Computed values

Crystal & Space group & System & Functional & Remark & E$_{surf}$ [J/m²] \\
\hline
(010) monoclinic Pb$_{2}$AcBr$_{2}$F$_{5}$ surface & C2/m, monoclinic & - & r2SCAN+rVV10 & - & 0.20 \\
Y2Si2O7 & P41212 & (101) surface & r²SCAN & - & 1.31 \\
Ag15Cd4O20 & R3 & (10-11) surface & r²SCAN & - & 0.83 \\
(331) Heusler TiMnCo$_{2}$ surface & Fm$\bar{3}$m, cubic & - & r²SCAN & - & 2.67 \\
(010) orthorhombic V$_{48}$Ga$_{15}$BC$_{16}$ surface & Fmm2, orthorhombic & - & r²SCAN & - & 2.52 \\
(11$\bar{2}$3) trigonal SnGe$_{2}$ surface & P$\bar{3}$m1, trigonal & - & r²SCAN & - & 0.98 \\
Ti4Ni3Pd9 & P-6m2 & (20-21) surface, no spin & r²SCAN & - & 2.02 \\
(11$\bar{2}$0) trigonal NiAlSi surface & P3m1, trigonal & no spin & r²SCAN & - & 1.75 \\
Ba2IrTaO6 & Fm-3m & (111) surface & PBEsol & - & 1.47 \\
rock-salt ThN & Fm-3m & (100) surface & r2SCAN+rVV10 & - & 1.49 \\
Zn10PdO12 & C2/m & (001) surface & r²SCAN & - & 0.73 \\
Ra3GaN3 & Pnma & (010) surface & r²SCAN & - & 0.39 \\
AcCuAs2 & Imm2 & (141) surface & r2SCAN+rVV10 & - & 1.00 \\
(310) orthorhombic CaTiTeO$_{6}$ surface & Pna2$_{1}$, orthorhombic & - & r²SCAN & - & 1.19 \\
(11$\bar{2}$) monoclinic CeMgV$_{2}$O$_{8}$ surface & C2/m, monoclinic & - & r²SCAN & - & 0.52 \\
Mn4Sn3 & Pnma & (101) surface & r²SCAN & - & 0.98 \\
(11$\bar{1}$) monoclinic Sr$_{29}$Ac$_{2}$O$_{32}$ surface & C2/m, monoclinic & - & r²SCAN & may be polar & 0.97 \\
(100) monoclinic ordered CaHf$_{0.25}$Ti$_{0.75}$O$_{3}$ surface & P2$_{1}$/c, monoclinic & - & r²SCAN & - & 1.27 \\
Sr4GeTe2 & Cc & (130) surface & r2SCAN+rVV10 & may be polar & 0.68 \\
(010) monoclinic Cu$_{6}$Au$_{3}$Ge surface & P2$_{1}$/m, monoclinic & - & r²SCAN & - & 1.04 \\
SmFe2Si2 & I4/mmm & (116) surface, no spin & r²SCAN & - & 1.96 \\
(210) cubic MgPdIn surface & F$\bar{4}$3m, cubic & - & PBEsol & - & 1.00 \\
LiCaY3GeS4 & Cm & (010) surface & r²SCAN & - & 0.60 \\
(001) orthorhombic OsSbAs surface & Pmn2$_{1}$, orthorhombic & - & r2SCAN+rVV10 & may be polar & 1.70 \\